Calculated properties

crystal, space group, case, theory, remark, "on-site magnetic moment of the Co point defect, component along the net moment of the supercell [μB]"
molybdenum disilicide, No. 139, point defect Co_Mo, DFT (PBEsol), it's magnetic in only some functionals, 0.00